* K9Fe2S7 (space group P213): r2SCAN+rVV10 B0 26 GPa
* Sr4Mg3Ir2 (space group C2/m): r2SCAN meta-GGA B0 29 GPa
* MoFe2Pt3 (space group P4/mmm): r2SCAN meta-GGA B0 238 GPa
* La2Mg4PdPt (space group Amm2): r2SCAN meta-GGA B0 60 GPa